Calculations on Cd$_{4}$ZnS$_{5}$ (space group I$\bar{4}$m2, No. 119) with SevenNet-l3i5 (machine-learned potential) yield a bulk modulus K of 56 GPa. Calculations on AlLaNi2As2 (space group P-3m1) with HSE06 yield a lowest optical phonon frequency at Γ (imaginary shown as negative) of 61.78 cm^-1.